Calculated properties

HSE06 with spin–orbit coupling gives Hg0.5Cd0.5S/Hg0.375Zn0.625Se0.6875Te0.3125 on Hg0.0625Cd0.9375S(001) a conduction-band offset (Hg₀.₃₇₅Zn₀.₆₂₅Se₀.₆₈₇₅Te₀.₃₁₂₅ minus Hg₀.₅Cd₀.₅S) of 0.469 eV, a valence-band offset (Hg₀.₅Cd₀.₅S minus Hg₀.₃₇₅Zn₀.₆₂₅Se₀.₆₈₇₅Te₀.₃₁₂₅) of -0.769 eV, a computed band gap of Hg₀.₅Cd₀.₅S of 1.16 eV and a computed band gap of Hg₀.₃₇₅Zn₀.₆₂₅Se₀.₆₈₇₅Te₀.₃₁₂₅ of 0.857 eV.
r2SCAN+rVV10 predicts that a V₃Sn(110)/Au(110) junction, lattice match 2 has a separation work of 4.61 J m-2, a shortest interatomic distance across the interface of 2.56 angstrom and a contact potential difference Φ(V₃Sn) − Φ(Au) of -1.10 eV.
r2SCAN+rVV10 with HSE06 band edges predicts that CuInTe₂(110) on top of Te(101̄0) has a valence-band offset (CuInTe₂ minus Te) of 0.0564 eV and a conduction-band offset (CuInTe₂ minus Te) of 0.476 eV.
r2SCAN+rVV10 gives ordered InSb₀.₁₂₅As₀.₈₇₅ (space group F4̄3m) a B0 of 58 GPa.
r2SCAN+rVV10 gives Pm-3m RuAl(111) on Fm-3m Rb2PbCl6(111) a shortest interatomic distance across the interface of 2.52 angstrom and an interfacial dipole shift of -0.804 eV.
r2SCAN+rVV10 predicts that a HoHg(111)/CaGa₄O₇(201̄) junction has a shortest interatomic distance across the interface of 2.16 angstrom and an interfacial dipole shift of -0.347 eV.
r²SCAN predicts that Y3InO6 (space group R-3) has an adhesion work on the Ag(001) surface (r2SCAN meta-GGA) of 0.57 J m-2, a r2SCAN interface energy with Ag(001) of 1.76 J m-2 and an adhesion-to-cohesion ratio for contact with silver (001) at the r²SCAN level of 0.29.
r2SCAN+rVV10 predicts that a PbSe(100)/Li₂S(110) junction has a separation work of 0.391 J m-2, a shortest interatomic distance across the interface of 2.81 angstrom and an interfacial dipole shift of 0.108 eV.
r2SCAN+rVV10 gives R-3 NiTiO3(0001) on F-43m InAs(111)A a separation work of 1.14 J m-2, a shortest interatomic distance across the interface of 2.26 angstrom and an interfacial dipole shift of -0.647 eV.
r2SCAN+rVV10 predicts that a NdGa₂(101̄1)/Cu₂CdGeS₄(010) junction (remark: this method failed a lab check: work of separation) has a separation work of 1.14 J m-2.
r2SCAN+rVV10 with HSE06 band edges predicts that Pn-3m SiC2N4(110) on F-43m SiGe(110) has a valence-band offset (SiC₂N₄ minus SiGe) of -2.47 eV and a conduction-band offset (SiC₂N₄ minus SiGe) of 2.09 eV.
r2SCAN+rVV10 with HSE06 band edges predicts that Na₂HgO₂(001) on top of MgS(100), lattice match 2 has a valence-band offset (Na₂HgO₂ minus MgS) of 0.146 eV and a conduction-band offset (Na₂HgO₂ minus MgS) of -0.897 eV.